DFT results

We ran rev-vdW-DF2 on SiCl4* → SiCl3* + Cl* on tetragonal WSi2(112), Si-terminated, 4.8 CH3 nm⁻² precoverage (simulation cell of 1.24 nm² in the surface plane) (remark: this method missed its lab check on clean surfaces' barriers; only an estimate, as no saddle converged; the clean surface's value is doubtful; it binds differently on the clean surface) and found that its ΔEa,app (covered − clean), with gas-phase reference states is 1.39 eV.
We ran rev-vdW-DF2 on the reaction MoH2Cp2* → MoHCp2* + H* on Mo(110) precovered with 4.6 H per nm² (simulation cell of 1.75 nm² in the surface plane) (remark: this method missed its lab check on clean surfaces' barriers) and found that its ΔEa,app (covered − clean), with gas-phase reference states is 0.12 eV.